Calculated properties

r2SCAN on r2SCAN+rVV10 geometries predicts that a free-standing ZrO2 slab (parent phase: polar orthorhombic Pca21, orientation: (101), cation layers: 8) (polar along c, 1×2 lateral cell, O²⁻ excess on the positive face and equal deficit on the negative face, each 1 per 74 Å²) (remark: not checked against measurements) has a surface energy (mean of both faces) of 1.72 J/m2, an energy relative to the bulk monoclinic (P21/c) phase of 547.6 meV per cation, an energy of the crystal that it was cut from relative to the bulk monoclinic (P21/c) phase of 50.0 meV per cation, an energy change from the bare film (per pair of charges put on the faces, negative if favorable) of -1.677 eV and a vacuum level at the polarization's positive face minus that at its negative face of 0.40 eV.
one-shot HSE06 on r2SCAN+rVV10 orbitals and geometries gives a free-standing HfO2 slab (parent phase: polar orthorhombic Pca21, orientation: (111), cation layers: 3) (polarization along c, 1 OH⁻ adsorbed on the positive surface and 1 H⁺ on the negative surface per 45 Å² cell) (remark: not checked against measurements) a surface energy (mean of both faces, relative to the crystal and free H2O at 0 K) of 0.98 J/m2, an energy relative to the bulk monoclinic (P21/c) phase and free H2O at 0 K of 528.9 meV per cation, an energy of the crystal that it was cut from relative to the bulk monoclinic (P21/c) phase of 71.9 meV per cation and an energy change from the bare film (per pair of charges put on the faces, taking up H2O, negative if favorable) of -1.747 eV.
PBEsol on r2SCAN+rVV10 geometries predicts that a free-standing Hf0.5Zr0.5O2 slab (parent phase: polar orthorhombic Pca21, orientation: (011), cation layers: 6) ((1×2) slab polarized along c, alternating planes of hafnium and zirconium, 1 O²⁻ per 75 Å² cell taken from the negative face and placed on the positive face) (remark: not checked against measurements) has a surface energy (mean of both faces) of 1.52 J/m2, an energy relative to the bulk monoclinic (P21/c) phase of 646.4 meV per cation, an energy of the crystal that it was cut from relative to the bulk monoclinic (P21/c) phase of 55.2 meV per cation, an energy change from the bare film (per pair of charges put on the faces, negative if favorable) of -2.195 eV and a vacuum level at the polarization's positive face minus that at its negative face of 0.26 eV.
LDA on r2SCAN+rVV10 geometries predicts that a freestanding (210) film of orthorhombic TiO2 (brookite, space group Pbca) with a thickness of 6 cation layers (pristine surface, indexed using lattice parameters 9.2, 5.4 and 5.1 Å) (remark: not checked against measurements) has a surface energy (mean of both faces) of 0.98 J/m2 and a magnitude of the difference between its faces' vacuum levels of 0.02 eV.